Simulation summary

formula; case; method; min. d(Se–Ir), adsorbate Se to surface Ir [Å]
H₂Se on Ir(111) precovered with 0.25 ML O in fcc sites, (2×2) cell; adsorbed as the whole molecule, 0.98 per square nanometre; rev-vdW-DF2; 2.48